DFT results

Crystal  Symmetry  Case  Theory  Remark  εzz (z normal to the (0001) plane) [%]
CdHgZnS3  P3m1, #156  ε_biax = -2% in the (0001) plane  DFT (PBE)  -  1.522
Nb4CN3  P3m1, #156  ε_biax = -2.25% in the (0001) plane  DFT (PBE)  -  1.711
nickel monoaluminide (NiAl)  R-3m, #166  ε_biax = +1.5% in the (0001) plane  DFT (PBEsol)  -  -0.763
WMo2VS8  P3m1, #156  ε_biax = +3% in the (0001) plane  PBE+D3(BJ)  -  -0.957
La3YO6  R-3, #148  ε_biax = -3% in the (0001) plane  DFT (PBE)  -  3.671
Cd4ZnS3Se2  R3m  +0.8% biaxial strain in the (0001) plane  DFT (r2SCAN)  -  -0.655
Co2NiSi6  P-3m1  -3.6% biaxial strain in the (0001) plane  DFT (PBEsol)  -  3.956
TiPtS2Se2  P-3m1, #164  ε_biax = +2% in the (0001) plane  rev-vdW-DF2  -  -2.045
GeSiN2  R3m, #160  ε_biax = -1% in the (0001) plane  PBE+D3(BJ)  -  -0.028
GeSi3C4  P3m1, #156  ε_biax = -0.5% in the (0001) plane  DFT (PBEsol)  -  0.113
Mn3Co3Ga2  R-3m  -1.2% biaxial strain in the (0001) plane  DFT (PBE)  doubtful  0.635
yttrium orthoaluminate (YAlO3)  R-3c, #167  ε_biax = -1.5% in the (0001) plane  DFT (PBE)  -  0.762
Ga3P2Sb  P3m1, #156  ε_biax = -1% in the (0001) plane  DFT (r2SCAN)  -  0.433
Ti3C2  R3m, #160  ε_biax = +1% in the (0001) plane  DFT (PBE)  -  -0.508
InGaSb2  P3m1, #156  ε_biax = +2% in the (0001) plane  DFT (PBEsol)  -  -1.049
Zr3NbC4  R-3m, #166  ε_biax = -0.5% in the (0001) plane  DFT (PBE)  -  0.289
Cd3ZnS4  P3m1, #156  ε_biax = -1.2% in the (0001) plane  DFT (LDA)  -  1.010
Mo2S2SeTe  P3m1, #156  ε_biax = -1.2% in the (0001) plane  PBE+D3(BJ)  -  0.459
CdHgTe2  P3m1, #156  ε_biax = +1% in the (0001) plane  DFT (PBEsol)  -  -0.765
Sc12MnCoTe4  P-62m, #189  ε_biax = +2.25% in the (0001) plane  DFT (PBEsol)  -  -1.663
K2RuCl3Br3  R3m, #160  ε_biax = +1% in the (0001) plane  DFT (PBE)  -  -0.701
In3AlSb4  R3m, #160  ε_biax = +4.5% in the (0001) plane  DFT (PBEsol)  -  -2.439
Cd4Zn2S3Se3  P3m1, #156  ε_biax = +0.75% in the (0001) plane  DFT (PBE)  -  -0.548
TiSnS4  P-3m1  +0.8% biaxial strain in the (0001) plane  PBE+D3(BJ)  -  -0.522
Hf2ZrS5Te  P3m1, #156  ε_biax = +1.6% in the (0001) plane  PBE+D3(BJ)  -  -0.752
HfZrC2  R-3m, #166  ε_biax = +2% in the (0001) plane  DFT (PBEsol)  -  -1.165
PbSi2C2Sn  P3m1, #156  ε_biax = +1.5% in the (0001) plane  rev-vdW-DF2  -  -0.303
WMoN2  P-6m2, #187  ε_biax = -1.2% in the (0001) plane  DFT (PBEsol)  -  0.941
MgLu4Pd2Zn  R-3m, #166  ε_biax = +2.4% in the (0001) plane  DFT (PBE)  -  -1.877
SnSeTe  P3m1, #156  ε_biax = +1% in the (0001) plane  PBE+D3(BJ)  -  -1.289
14H-SiC  P3m1  +2% biaxial strain in the (0001) plane  DFT (PBE)  -  -0.387
Hf3P2S3  P-62m, #189  ε_biax = -4.5% in the (0001) plane  DFT (PBE)  -  2.330